Computed values

- SiO2/4H-SiC(11-20) stack, C atom (bonded to 1 C at 1.53 Å and 3 Si at 1.94 to 1.99 Å; 1.7 Å from the defect's centre; 5.4 Å into the 4H-SiC from the interface) at a Si vacancy (charge +2; 5.3 Å into the 4H-SiC from the interface) in a stack: hybrid DFT (HSE06) (remark: one small model of the interface; atoms move off their sites) IAO partial charge on C in the ground state -0.74 e